## cubic platinum (Fm3̄m), platinum interstitial at the 60-degree dislocation with a 1/2⟨110⟩ Burgers vector, b = 1/2⟨110⟩, line direction ⟨110⟩, slip plane (111), defect spacing of 8.3 Å along the line
PBEsol results
distance of its best site from the core's centre: 1.8 Å
excess Voronoi volume of its best site in the clean core: 3.9 %

## polar orthorhombic (Pca21) Hf0.5Zr0.5O2, (011) film at 0% biaxial strain, one quasi-random Hf16Zr16O64 cell, uniform polarization reversal with the polar and spacer layers swapping roles
HSE06 on r2SCAN+rVV10 geometries results
remark: not checked against measurements
switching barrier: 61.0 meV per formula unit

## In-Ga-Zn oxide (amorphous, 1:1:4 metal atomic ratio), O atom (bonded to 2 In and 2 Zn; 3.31 Å from the defect) at an O vacancy holding two H (charge +2; as one H on metal and a hydroxyl; the missing O was bonded to 2 In and 2 Zn; nearest metals In at 1.9 Å, Zn at 2.1 Å, Zn at 2.2 Å, Ga at 3.1 Å and In at 3.2 Å)
r2SCAN results
remark: not checked against measurements; a learned potential made the glass; without the cell's charged background, about 0.2 eV higher per unit of positive charge; with the core hole its sign may differ
initial-state O 1s binding-energy shift (relative to its element's mean in the defect-free film): 0.41 eV
initial-state O 1s binding-energy shift (relative to the same atom without the defect): 0.29 eV

## glassy SiO_x at x = 1.5 (Si₄₄O₆₆ structural model), reaction Si-O + H2 → Si-H + H-O of one molecule with one Si-O bond, at one 1.65 Å bond picked for a low product, with the attacked Si bonded to 2 O and 2 Si, and the leaving O to 2 Si at an angle of 153° to the bond, in the product
r2SCAN+rVV10 results
remark: the glass is a bond-switching model
distance from the attacked Si to the leaving O: 3.02 Å
distance from the attacked Si to the molecule's attacking H: 1.48 Å
distance from the molecule's attacking H to the transferred H: 2.95 Å
distance from the leaving O to the transferred H: 0.97 Å

## amorphous SiO₂ with 4.1 OH/nm², band of the C-C stretch of CH3 bonded to C (mixed with the N-C stretch of CH3 bonded to N; the higher in wavenumber of 2 such; one mode per cell) at the reacting site before the step O-H* + O-Hf(NEtMe)3* → (O)2Hf(NEtMe)2* + HNEtMe (earlier: Hf(NEtMe)4 binds at O-H and loses NEtMe as HNEtMe), supercell cross-section 1.5 nm²
PBEsol results
remark: such values missed their lab check in r2SCAN+rVV10; one small patch, and a learned potential made the glass
harmonic wavenumber: 1026 cm-1

## ordered Hf₀.₅Zr₀.₅O₂ (Pc), nearest-neighbor C_{O}–Y_{Hf} pair, polar orthorhombic phase, Hf and Zr in alternate (001) planes, charge 0, spin 1/2, on the O site with 2 Hf and 2 Zr at a mean 2.19 Å, about C1 symmetry, nucleus: C with 1 O at 1.43 Å, 2 Zr at 2.22 to 2.25 Å, 1 Hf at 2.41 Å and 1 Y at 2.61 Å, part of the defect and with the most spin
HSE06 results
remark: this charge is never the stable one
isotropic ¹³C hyperfine coupling a: 59.8 MHz
axial ¹³C hyperfine coupling b (A∥ = a + 2b): 63.8 MHz
net spin on the atom (in its Voronoi cell): 0.660 electrons
net s spin on the atom (in its PAW sphere): 0.020 electrons
net p spin on the atom (in its PAW sphere): 0.344 electrons

## H₃PO₄ attack on a MoO₂(OH)-OMoO₂OH cluster representing MoO₃ with Mo–O bond rupture in aqueous medium, alternative path (not the lowest found) with the incoming ligand adding to the metal first, 2 extra explicit waters, 1 M etchant
ωB97M-V/C-PCM//B3LYP-D4 results
remark: this method missed its lab check; the metal has fewer neighbors than in many solids, so may react far more easily than its film; the metal may hold too few waters; ωB97M-V's barriers on metals are below measured ones; forms with a further bridge, which can be much lower, were left out
Gibbs energy barrier at 25 °C (largest rise from the reactants or any minimum reached first): 69.4 kJ/mol

## the reaction SiH4* → SiH3* + H* on Si-terminated TaSi2(10-12) precovered with 7.9 CH3 per nm², 1.53 nm² cell
harmonic transition-state theory on r2SCAN+rVV10//rev-vdW-DF2 results
remark: the same calculation in rev-vdW-DF2 missed its lab check on clean surfaces' barriers; the surface itself rearranges; the layer rearranges into a higher form than its reference, and a lower one may exist; it may split as it lands; the layer has a lower arrangement that the search missed
log10 of the forward rate constant in s⁻¹ (200 °C): 10.5
log10 of the forward rate constant in s⁻¹ (300 °C): 11.0
log10 of the forward rate constant in s⁻¹ (400 °C): 11.4

## CHCCHCHCO(ads) → CHCHCCH(ads) + CO(ads) on Ir(100)
harmonic transition-state theory on r2SCAN+rVV10//rev-vdW-DF2 results
remark: the same calculation in rev-vdW-DF2 missed its lab check on barriers
log10 of the forward rate constant in s⁻¹ (200 °C): 10.4
log10 of the forward rate constant in s⁻¹ (300 °C): 10.9
log10 of the forward rate constant in s⁻¹ (400 °C): 11.2
log10 of the backward rate constant in s⁻¹ (300 °C, per site at unit coverages): 0.7

## orthorhombic hafnia (Pca2₁), nearest-neighbor N_{O}–Sr_{Hf} pair, charge 0, spin 1/2, on the O site with 3 Hf at a mean 2.10 Å, about C1 symmetry, nucleus: Hf with 7 O at 1.99 to 2.66 Å and 1 N at 2.17 Å, 2.17 Å from the atom with the most spin
r2SCAN on HSE06 geometries results
remark: the electron may be partly the host's own; the isotropic part lacks core polarization
isotropic ¹⁷⁷Hf hyperfine coupling a: -17.8 MHz
axial ¹⁷⁷Hf hyperfine coupling b (A∥ = a + 2b): 0.93 MHz

## HfBr* + H* → Hf* + HBr* on Si-terminated HfSi(210) (axes b < c < a)
r2SCAN+rVV10//rev-vdW-DF2 results
remark: this method puts whole depositions too far uphill
reaction energy (each species adsorbed separately): 2.67 eV

## O vacancy near the interface of SiO2 on Si3N4 (model 2), distance to interface 1 = 2.2 Å, in a-SiO₂, Si coordination number 2, E_F − E_VBM(a-Si₃N₄) = 0, μ from the O₂ molecule
HISS results
remark: one site in one model; not checked against measurements
formation energy (charge +2): 5.01 eV
formation energy (charge +1): 5.91 eV
formation energy (charge 0): 6.43 eV
formation energy (charge -1): 11.16 eV

## amorphous In-Ga-Zn oxide (In:Ga:Zn = 1:3:6), O atom (bonded to 1 In and 3 Zn at 1.95 to 2.16 Å), defect-free, quenched sample 5
LAK on r2SCAN geometries results
remark: such values missed their lab check; a learned potential made the glass
quadrupole coupling C_Q of ¹⁷O: 1.97 MHz

## RuCp2 adsorbed on hydroxylated monoclinic ZrO2(001), with 7.5 bridging OH per nm², molecular adsorbate, areal density 0.93 nm⁻²
RPBE-D3//r2SCAN+rVV10 results
remark: not checked against measurements
adsorption energy (negative if bound): -0.73 eV

## amorphous Ga-Zn-O with Ga:Zn = 1:1, O atom (bonded to 1 Ga and 3 Zn; 2.28 Å from the defect) at interstitial H (charge -1; as H on metal; nearest metals Ga at 1.5 Å, Zn at 2.1 Å, Ga at 2.7 Å, Zn at 2.9 Å and Ga at 3.1 Å)
LAK on r2SCAN geometries results
remark: such values missed their lab check; a learned potential made the glass; usually not the lowest form at this charge; includes a lasting rearrangement of the glass; the sign means little, as η is near 1
quadrupole coupling C_Q of ¹⁷O: 2.17 MHz

## ScAl (Pm-3m), free-standing 0.72 nm thick (110) film, 3 atomic layers
RPBE on rescaled r2SCAN geometries results
density of states at the Fermi level: 1.10 states/(eV atom)

## V_Si near the interface of Al₂O₃ on the 4H polytype of SiC, (0001) face, in 4H-SiC, 5.9 Å from interface 1 on the Si face (0001) facing Al₂O₃, bonded to 4 C
HSE06 results
remark: one site in one model; the defect moves or rebonds away from this site; this method missed its lab check
isotropic C-13 hyperfine coupling of the atom with the most spin (charge state +1): 119.4 MHz

## tetragonal ordered AlSb₀.₅As₀.₅ (P4̄m2), Ru_{Al}, ordered alloy, chemical potentials referenced to the elemental phases
rev-vdW-DF2 with HSE06 band edges results
remark: not checked against measurements
formation energy with Fermi level in mid gap: 2.50 eV
most stable charge with Fermi level in mid gap: 0.00 e

## reaction Ru(acac)2(CO)2* → Ru(CH3C(O)CC(CH3)O)(acac)(CO)2* + H* on Al-terminated RuAl(100) precovered with 1.9 acac per nm², 1.61 nm² cell, acac: acetylacetonate
rev-vdW-DF2 results
remark: this method missed its lab check on clean surfaces' barriers; any barrier to entering the layer is left out
energy of the transition state relative to the gas-phase reactant: -3.22 eV

## one H atom on suspended single-layer 1H-MoS₂ with one upper-face S replaced by O, permeation TS
rev-vdW-DF2 on r2SCAN+rVV10 geometries results
net spin moment: 1 μB

## amorphous phase of InGaZnO₄ (3 K/ps quench), O atom (bonded to 1 In and 3 Zn; 2.92 Å from the defect) at an O vacancy with one H 2.9 Å away (charge -1; as H on metal; the missing O was bonded to 3 In; the metals nearest to the vacant site are In at 1.9 Å, In at 1.9 Å, In at 2.0 Å, Zn at 2.9 Å and Ga at 3.5 Å)
r2SCAN results
remark: not checked against measurements; a learned potential made the glass; metals trap two of the electrons, and in HSE06 such forms are almost never as stable as charge +1; includes a lasting rearrangement of the glass; without the cell's charged background, about 0.2 eV higher per unit of positive charge; with the core hole its sign may differ
initial-state O 1s binding-energy shift (relative to its element's mean in the defect-free film): -0.03 eV
initial-state O 1s binding-energy shift (relative to the same atom without the defect): 0.29 eV

## single interstitial Sn atom in a-Ir₄₅Ta₅₅, geometry-optimized from the largest cavities, site average
PBEsol on r2SCAN geometries results
remark: the same calculation in r2SCAN missed its lab check; a learned potential made the glass; other atoms move most in some hops; single hops understate the barrier to diffusion
barrier of the easiest single hop: 1.52 eV

## clean (111) surface of copper, Sb atom (bonded to 3 Cu of the surface) of reacted SbI3 (split into Sb (on Cu) and 3 × I (on Cu)), surface concentration Γ = 1.14 nm⁻²
PBEsol ΔSCF on r2SCAN+rVV10 geometries results
remark: its lab check passed, but had no case like this; its calibration, in a metal, may not carry over; other products may be lower
core-level Sb 3d5/2 binding energy (from the Fermi level, calibrated to one measured line): 527.19 eV

## (111) face of bare palladium, ordered monolayer of the carboxylic acid C7H6O2 (R-COOH → RCOO* + ½ H2, R = phenyl), packing density 3.81 molecules/nm², 2 per supercell
BEEF-vdW on rev-vdW-DF2 geometries results
remark: not checked against measurements; r2SCAN+rVV10's magnetism here may be an artefact
reaction energy per molecule (from the uncoated surface and the gas, negative if favourable): -0.26 eV
work function of the uncoated surface: 5.48 eV

## α-gallium(III) nitride, nearest-neighbor B_{Ga}–Fe_{Ga} pair, charge +1, spin 3, about C1 symmetry, nucleus: N with 3 Ga at 1.93 Å, 3.83 Å from the atom with the most spin
HSE06 results
remark: a state with opposed spins is lower; not HSE06's ground state
principal ¹⁴N hyperfine value (smallest in size): -0.94 MHz
principal ¹⁴N hyperfine value (middle in size): -1.10 MHz
principal ¹⁴N hyperfine value (largest in size): 17.8 MHz
core-polarization part of the isotropic ¹⁴N hyperfine coupling: -6.38 MHz

## MgZnSe2 (P-4m2), interstitial Cl, an ordered alloy
r2SCAN+rVV10 with HSE06 band edges + a polaron self-interaction correction results
remark: a lower state may be missing; a charge may not be stable; the host's gap may be too narrow
transition level above valence band (0/-1): 1.58 eV
transition level below conduction band (0/-1): 1.37 eV

## the reaction SiN(C(CH3)(NCH(CH3)2))(CH(CH3)2)* → iPr-amd* + Si* on Co/Si-terminated CoSi2(110), iPr-amd: N,N'-diisopropylacetamidinate
harmonic transition-state theory on optB88-vdW//rev-vdW-DF2 results
remark: the same calculation in rev-vdW-DF2 missed its lab check on barriers
log10 of the forward rate constant in s⁻¹ (200 °C): 3.3
log10 of the forward rate constant in s⁻¹ (300 °C): 5.0
log10 of the forward rate constant in s⁻¹ (400 °C): 6.2
log10 of the backward rate constant in s⁻¹ (300 °C, per site at unit coverages): 6.9

## CH₂OH on Ru(0001) + 3.1 Me-amd/nm² precoverage, 1.59 nm² cell, Me-amd: N,N'-dimethylacetamidinate
rev-vdW-DF2 results
net Bader charge on the adsorbate: -0.34 e
work function change on adsorption: -0.08 eV
highest harmonic wavenumber of the adsorbate: 3143 cm-1

## amorphous In-Ga oxide (In:Ga = 1:5), 13 non-hydroxyl O atoms (those within 4 Å of the defect) at interstitial H (charge +1; as a hydroxyl; nearest metals Ga at 2.4 Å, Ga at 2.5 Å, Ga at 2.6 Å, In at 2.8 Å and Ga at 2.8 Å)
r2SCAN results
remark: not checked against measurements; a learned potential made the glass; without the cell's charged background, about 0.2 eV higher per unit of positive charge
mean initial-state O 1s binding-energy shift (relative to the same atoms without the defect): 0.23 eV

## In-Ga-Zn oxide (amorphous, 5:1:3 metal atomic ratio), Zn atom (bonded to 4 O at 1.96 to 2.08 Å), quenched sample no. 5, free of defects
r2SCAN with semicore states results
remark: such values missed their lab check; a learned potential made the glass
quadrupole coupling C_Q of ⁶⁷Zn: -10.4 MHz

## In-Ga-Zn oxide (amorphous, 2:1:1 metal atomic ratio), O atom (bonded to 2 In and 1 Ga at 1.81 to 2.18 Å), quenched sample no. 8, free of defects
LAK on r2SCAN geometries results
remark: such values missed their lab check; a learned potential made the glass
quadrupole coupling C_Q of ¹⁷O: 4.11 MHz

## vapor-phase ligand metathesis of WH₂(O)Cl₂ with SiH₄ giving WH₃(O)Cl and SiH₃Cl
ωB97M-V//ωB97X-D3(BJ) (ωB97X-V for some structures) results
remark: not checked against measurements
activation enthalpy at 298 K (from separated reactants, singlet path): 72.7 kJ/mol